Computed values

bare monoclinic HfO2(001), ordered monolayer of the amine C10H6F17N (R-NH2 → RNH2*, R = 1H,1H,2H,2H-perfluorodecyl), 3.79 molecules per nm², 1 per cell by optB88-vdW on rev-vdW-DF2 geometries (remark: not checked against measurements) -> energy change per molecule on reaction of the gas with the uncoated surface (negative if energy is released) -2.73 eV
Mg replacing Al at the 180° (10-10) DW in wurtzite-phase AlN, zigzag IDB* held planar during migration, +4% biaxial strain normal to the polar axis, one defect in charge state -1 per 94 Å² of boundary by r²SCAN+rVV10 (remark: not checked against measurements) -> activation energy for motion of an equal area of pristine domain wall 2.007 eV
CH3CHCH2* dissociation to CH2CHCH2* and H* on the Co/Si-terminated CoSi(100) surface with 15.4 preadsorbed Si atoms per nm², in-plane cell area 1.17 nm² by RPBE//rev-vdW-DF2 (remark: not checked against measurements; the surface itself rearranges; the layer rearranges into a higher form than its reference, and a lower one may exist) -> ΔE_rxn (species adsorbed separately) 0.19 eV
product complex of the gas-phase reaction Al(CH3CH(CH3)O)(CH3)2 + SiF(OSiH3)3 → Al(CH3)2F + Si(OSiH3)3(OCH(CH3)2), singlet; second reactant: a molecular model of a fluoride; surface modeled: silica by ωB97X-D3(BJ) -> ΔS with respect to the free reactants at 298 K and 1 bar -241.2 J/(mol K), Hirshfeld partial charge summed over the first reactant's atoms 0.12 e